Calculations on the V_{Ti}[0] defect (next to 2 C and 4 O) in triclinic Ti4CO5 (space group P-1, No. 2) (supercell of 30 atoms) with SOGGA11 yield a density of electronic states g(E) within roughly 0.4 eV on either side of the Fermi level of 0.269 states/eV per atom. With HSE06, we obtain for the (110) surface plane of tetragonal InBN2 (space group I-42d, No. 122) (slab thickness = 7.9 Å) an electron affinity χ of 3.68 eV. Calculations on the V_{Ni}[0] defect (site 3 of 3) in tetragonal Ca2Ni3P4 (space group P-4m2, No. 115) (supercell of 36 atoms) with r2SCAN yield an average outward movement of the atoms coordinating the defect site of 0.094 Å and a largest displacement of a host atom of 0.149 Å. Calculations on Ni substituting for Cr (site 3 of 4) in TlCr3Se5 (space group P-1) (1 in 12) with HSE06 yield a substitution energy of 1.23 eV. With PBEsol, we obtain for the (001) surface plane of tetragonal FePt2 (space group I4/mmm, No. 139) (slab thickness = 11.3 Å) a total magnetic moment per atom of 1.26 μB per atom. Calculations on the (100) surface plane of orthorhombic SrSnS2 (space group Pmn2_1, No. 31) (slab thickness = 8.3 Å) with HISS yield a computed direct band gap of 2.211 eV. With HSE06, we obtain for a neutral N vacancy (site 2 of 4) in Ba2NbN3 (space group C2/c) (24-atom cell) (remark: doubtful) a computed largest energy gap near the Fermi level of 1.316 eV, a M_tot per cell of 0.000 μB and a maximum atom-resolved spin moment of 0.000 μB. With WC, we obtain for the (10-10) surface of Pd6Cu2Ge (space group P-62m) (18.8 Å film) (remark: doubtful: it includes the strain energy of another functional's geometry) a surface formation energy of 1.75 J/m2. With HISS, we obtain for the (110) surface plane of cubic SrLaCoH6 (space group F-43m, No. 216) (slab thickness = 10.3 Å) a maximum atom-resolved spin moment of 1.477 μB. With r2SCAN, we obtain for the (100) surface plane of tetragonal LaInO (space group P4/nmm, No. 129) (slab thickness = 6.1 Å) a work function Φ of 2.81 eV. With BLYP, we obtain for the (0001) surface of Ba3MnN3 (space group P63/m) (13.6 Å film) (remark: doubtful: it includes the strain energy of another functional's geometry) a surface formation energy of 0.44 J/m2. Calculations on the (110) surface plane of cubic LaYPdCu (space group F-43m, No. 216) (slab thickness = 5.0 Å) with HSEsol+SOC (remark: doubtful: it includes the strain energy of another functional's geometry) yield a surface formation energy of 0.88 J/m2. Calculations on the Ga_{Sb}[0] defect (site 3 of 6) in orthorhombic ordered In0.375Ga0.625P0.25Sb0.75 (space group Pmm2, No. 25) (relative to the pure elements, supercell of 32 atoms) with r2SCAN+rVV10 (remark: doubtful: it includes the strain energy of another functional's geometry) yield a defect formation enthalpy ΔH_f of 1.15 eV. With HSE06, we obtain for the O_{F} defect (next to 8 F, 1 La, 1 Na and 2 Sr) in trigonal NaSrLaF6 (space group P3, No. 143) (16.7% O-doped) a unit-cell parameter a of 6.304 Å, a c lattice constant of 3.859 Å, a ⟨d_NN⟩ (dopant site, 12-fold coordination) of 2.812 Å and a volume change per atom of 2.115 %. Calculations on rhombohedral Pd2AuSi4 (space group R-3m, No. 166) with r2SCAN yield a unit-cell parameter a of 3.881 Å, a c lattice constant of 26.33 Å, a ρ_calc of 7.574 g/cm³, an average nearest-neighbor distance of 2.500 Å and a smallest interatomic separation of 2.423 Å. Calculations on the Au_{Cu} defect in tetragonal Ni2CuAl3 (space group P4/mmm, No. 123) (1 out of 4) with r2SCAN yield a substitution energy of 0.10 eV. With PBEsol, we obtain for a neutral Cu vacancy in Ba2CuBiO6 (space group I4/mmm) (40-atom cell) a computed electronic gap between occupied and empty levels of 0.000 eV. Calculations on the V_{Pd}[0] defect (next to 2 Se and 4 Te) in monoclinic ordered PdTe1.5Se0.5 (space group P2_1, No. 4) (relative to the pure elements, supercell of 24 atoms) with vdW-DF-C09 (remark: doubtful: it includes the strain energy of another functional's geometry) yield a defect formation enthalpy ΔH_f of 1.09 eV. With r2SCAN+rVV10+SOC, we obtain for the V_{Mo}[0] defect (site 3 of 5) in orthorhombic Mo12PtGe3 (space group Pmmm, No. 47) (supercell of 32 atoms) a density of electronic states g(E) within roughly 0.4 eV on either side of the Fermi level of 0.634 states/eV per atom. Calculations on the Sb_{i}[0] defect in hexagonal Ba5Sb3 (space group P6_3/mcm, No. 193) (supercell of 32 atoms) with HSE06 yield a density of electronic states g(E) within roughly 0.4 eV on either side of the Fermi level of 0.171 states/eV per atom. With HISS, we obtain for the (110) surface plane of tetragonal V5Mo3 (space group P4/mmm, No. 123) (slab thickness = 4.3 Å) a computed bandgap energy of 0.00 eV. With PBEsol, we obtain for W substituting for Zr in ZrSi2 (space group C2/c) (1 in 10) a substitution energy of 2.68 eV. Calculations on the (110) surface plane of orthorhombic SrRhZn (space group Pnma, No. 62) (slab thickness = 7.7 Å) with r2SCAN yield an average nearest-neighbor distance of 2.647 Å, a film thickness measured between the outermost atomic centers of 6.946 Å and a smallest interatomic separation of 2.421 Å. Calculations on InSeO3F (space group P21/m) with HSE03 yield a computed bandgap energy of 4.16 eV. With HSE06, we obtain for hexagonal ScAgGe (space group P-6m2, No. 187) a computed bandgap energy of 0.00 eV. Calculations on hexagonal BaFe2H6 (space group P6/mmm, No. 191) with r2SCAN yield a formation energy from the elements of -0.26 eV/atom. Calculations on the Ru_{Mo} defect in MoO3-II (1 out of 8) with HISS yield a computed largest energy gap near the Fermi level of 2.977 eV, a computed electronic gap between occupied and empty levels of 2.977 eV, a M_tot per cell of 2 μB and a maximum atom-resolved spin moment of 0.803 μB. In the lab, undoped MoO3 (orthorhombic layer structure, Pbnm, Pnma) shows a band gap of 3.05 eV (298 K). With r2SCAN, we obtain for a neutral C interstitial in RuIrO4 (space group Cmmm) (24-atom cell) a largest displacement of a host atom of 0.902 Å. With r2SCAN, we obtain for orthorhombic YIrGa (space group Pnma, No. 62) a unit-cell parameter a of 6.832 Å, a cell parameter along the b axis of 4.316 Å and a c lattice constant of 7.710 Å. With r2SCAN, we obtain for the (110) surface plane of cubic TaFe (space group Pm-3m, No. 221) (slab thickness = 4.3 Å) (remark: doubtful) a work function Φ of 4.46 eV. With PBEsol+DMFT, we obtain for the (110) surface plane of cubic Mn (space group Pm-3n, No. 223) (slab thickness = 8.5 Å) a maximum dynamically screened moment of a d shell in the paramagnetic state of 3.292 μB and a max. instantaneous d moment of 3.513 μB. With r2SCAN, we obtain for a neutral H vacancy in monoclinic NaOH (space group P21/m) (24-atom cell) (remark: doubtful) a maximum atom-resolved spin moment of 0.721 μB.